Calculated properties

HSE06 hybrid DFT gives RuPtCu2Al2 in Fmm2 a volume of 14 Å^3/atom.
r2SCAN meta-GGA gives MgCuZn2Se4 in I-42m (ε_[100] = +2%, uniaxial) a volume of 23 Å^3/atom.
CHGNet 0.3.0 (machine-learned potential) predicts that RbZnAuTe2 in Cmme (+2.4% biaxial strain in the (010) plane) has an elastic strain energy of 2.148 meV atom⁻¹ and an average in-plane stress (tensile positive) of 0.376 GPa.
PET-OMAD-S (machine-learned potential) predicts that Pb2Zn3S5 in R3m (at 1.5 gigapascals) has a volume of 23 Å^3/atom.